* AgMg2GaTe4 [I-42m, tetragonal]: G₀W₀@r²SCAN onset energy of fast electron-initiated impact ionization (G0W0) 6.19 eV, theoretical E_g (G0W0, as used in the ionization rates) 2.57 eV, onset energy of fast impact ionization for holes (G0W0) 5.8 eV, G0W0 electron lifetime at 15 eV above the CBM 0.54 fs
* CaBi4O9 [P2/c, monoclinic]: G₀W₀@r²SCAN onset energy of fast electron-initiated impact ionization (G0W0) 6.63 eV, theoretical E_g (G0W0, as used in the ionization rates) 2.37 eV, onset energy of fast impact ionization for holes (G0W0) 3.6 eV, G0W0 electron lifetime at 15 eV above the CBM 1.24 fs
* 3R-zirconium(II) chloride [R3m, rhombohedral]: G₀W₀@r²SCAN onset energy of fast electron-initiated impact ionization (G0W0) 4.12 eV, theoretical E_g (G0W0, as used in the ionization rates) 1.51 eV, onset energy of fast impact ionization for holes (G0W0) 6.2 eV, G0W0 electron lifetime at 15 eV above the CBM 0.51 fs
* HgSH [P2_1/c, monoclinic]: G₀W₀@r²SCAN onset energy of fast electron-initiated impact ionization (G0W0) 4.93 eV, theoretical E_g (G0W0, as used in the ionization rates) 2.86 eV, onset energy of fast impact ionization for holes (G0W0) 7.9 eV, G0W0 electron lifetime at 15 eV above the CBM 0.58 fs